According to PBEsol, the (110) facet of cubic barium chloride (15.5 Å thick layer) (remark: doubtful: it includes the strain energy of another functional's geometry) has a surface energy of 0.28 J/m2.
According to PBEsol, a neutral O interstitial in IrO2 (P42/mnm) (24-atom cell, O-rich) has a formation energy of 3.57 eV.
At the BLYP level, the (110) facet of ordered Zr₀.₅Hf₀.₅N (P4/mmm) (9.0 Å thick layer) shows a theoretical band gap of 0.00 eV.
According to r2SCAN, a neutral Li-on-Al antisite in LiAl (R-3m) (under +2% of biaxial strain in the (111) plane, 32-atom cell) has a density of states within about 0.4 eV of the Fermi level of 0.140 states/eV per atom.
At the rev-vdW-DF2 level, a sheet of SnPt2S6 (C2/m) (1 layer) shows a cleavage energy of 0.28 J/m2.
At the MACE-MPA-0 (machine-learned potential) level, the (110) facet of ScZrCu₂ (P4/mmm) (9.0 Å thick layer) shows a surface energy of 1.25 J/m2.
Experimentally, bulk AlN (adamantine, P63mc) has a band gap of 6.2 eV (300 K). At the HSE06@PBE level, the (11-20) surface of wurtzite AlN (P63mc) (9.4 Å film) shows a theoretical smallest direct gap of 4.225 eV.
According to MACE-MPA-0 (machine-learned potential), ordered Al₀.₁₂₅In₀.₃₇₅Ga₀.₅Sb (Cm) has a formation energy of -0.14 eV/atom.